| Crystal | Space group | Case | Method | Remark | Result |
|---|---|---|---|---|---|
| Sn6Cu3Au2Co | P3m1 | - | PBEsol | - | DOS near E_F (about ±0.4 eV) 0.435 states/eV per atom |
| Cu3Ru4LaO12 | Im-3 | N_O defect, 1/24 substitution | HSE06 | doubtful: the cells may differ in a second way, such as a distortion that only some of them made, so their differences needn't come from the stated change | DOS near E_F (about ±0.4 eV) 0.273 states/eV per atom |
| In4AuPd3Ba2 | C222 | - | rev-vdW-DF2 | - | DOS near E_F (about ±0.4 eV) 0.571 states/eV per atom |
| Al3Cu2Ba | P6/mmm | - | HSE06 | - | DOS near E_F (about ±0.4 eV) 0.296 states/eV per atom |
| Al3GaFe4 | Pmmm | - | PBEsol | - | DOS near E_F (about ±0.4 eV) 1.117 states/eV per atom; near-E_F spin polarization -56.86 %; highest spin magnetic moment among all atomic sites 0.978 Bohr magnetons |
| Ni7Pt2FeMn2 | Cmmm | neutral V_Ni defect (next to 4 Mn, 4 Ni and 4 Pt), calculated in a cell of 24 atoms | HSE06 | - | DOS near E_F (about ±0.4 eV) 0.314 states/eV per atom; near-E_F spin polarization -28.77 %; total spin moment m_s of the cell 34.72 Bohr magnetons; highest spin magnetic moment among all atomic sites 4.110 Bohr magnetons |
| Au3PdV4Ti8 | Cm | - | r2SCAN | - | DOS near E_F (about ±0.4 eV) 0.911 states/eV per atom; enthalpy of mixing ΔH_mix from the Ama2 end members Ti2VAu and Ti2VPd -1.641 meV per atom |
| Hf3NiSi3 | C2/m | Fe substituting for Ni, 1 in 6 | HSE06 | - | DOS near E_F (about ±0.4 eV) 0.321 states/eV per atom |
| Ti5W3Si8 | Pmm2 | neutral V_Si defect (site 2 of 4), calculated in a cell of 32 atoms | r2SCAN+D3(BJ) | - | DOS near E_F (about ±0.4 eV) 0.566 states/eV per atom |
| Al3Ga4ZnCa2 | C222 | Sn_Ga defect (site 2 of 3), 1/12 substitution | PBEsol | - | DOS near E_F (about ±0.4 eV) 0.237 states/eV per atom |
| Nb3ON2 | P4/mmm | - | TPSS | - | DOS near E_F (about ±0.4 eV) 0.459 states/eV per atom |
| SnIn8Ca2 | Cmmm | Sc_Ca defect, 1/6 substitution | r2SCAN+SOC | - | DOS near E_F (about ±0.4 eV) 0.466 states/eV per atom |
| Ni2MgO4 | Cmcm | Co_Ni defect, 1/12 substitution | r2SCAN+rVV10 | - | DOS near E_F (about ±0.4 eV) 0.193 states/eV per atom; near-E_F spin polarization 86.28 %; total spin moment m_s of the cell 11 Bohr magnetons; highest spin magnetic moment among all atomic sites 1.090 Bohr magnetons |
| SnNiZr4 | P4/mcc | - | PBEsol | - | DOS near E_F (about ±0.4 eV) 1.180 states/eV per atom |
| Sc4S3 | Cmmm | - | LDA | - | DOS near E_F (about ±0.4 eV) 0.571 states/eV per atom |
| AgRh4La2Sb3 | P-4m2 | neutral La_Rh defect (site 2 of 3), calculated in a cell of 30 atoms | HISS | doubtful: the average over energy may be far from the value at the Fermi level itself, and can even change the other way | DOS near E_F (about ±0.4 eV) 0.370 states/eV per atom |
| SnCr4Se8 | F-43m | - | PBEsol | - | DOS near E_F (about ±0.4 eV) 0.326 states/eV per atom; near-E_F spin polarization 68.72 %; highest spin magnetic moment among all atomic sites 2.811 Bohr magnetons |
| Nb2PtS4Se2 | C2/m | neutral Pt_S defect (next to 3 Nb), calculated in a cell of 27 atoms | HISS+SOC | - | DOS near E_F (about ±0.4 eV) 0.074 states/eV per atom |
| CaScGa | P4/nmm | neutral N interstitial, 24-atom cell | r2SCAN | - | DOS near E_F (about ±0.4 eV) 0.635 states/eV per atom |
| Ga5ZnY | P4/mmm | - | HSE06 | - | DOS near E_F (about ±0.4 eV) 0.300 states/eV per atom |
| Cu3AsS2Se2 | Fmm2 | Sb_As defect, 1/4 substitution | PBEsol | - | DOS near E_F (about ±0.4 eV) 0.367 states/eV per atom |
| Mo5Ta3 | I4mm | vanadium atom occupying a Ta lattice site (next to 8 Mo and 6 Ta), 1/12 substitution | PBEsol | - | DOS near E_F (about ±0.4 eV) 0.530 states/eV per atom |
| Ca8As5P | I-4 | - | N12-SX | - | DOS near E_F (about ±0.4 eV) 0.542 states/eV per atom |
| SnSi4C3Ge2 | P3m1 | - | PBEsol | - | DOS near E_F (about ±0.4 eV) 0.184 states/eV per atom |